First-principles data

r²SCAN run on ScCuGe (#189), (10-10) slab, 22.3-Å-thick slab finished: mean nearest-neighbor separation = 2.586 Å, vertical distance between the film's topmost and bottommost nuclei = 21.42 Å, shortest nearest-neighbor distance = 2.461 Å
HSE run on NaLiZnO2 (#12), (100) slab, 15.8-Å-thick slab finished: conduction band minimum below the vacuum level = 1.61 eV
GGA-PBEsol run on In3Al4As5Sb2 (Cm), Pb substituting for In (site 2 of 3), 1 in 9 finished: substitution energy E_sub = 1.26 eV
GGA-PBEsol run on La3Rh4Ga2 (#12) finished: bulk modulus = 103 GPa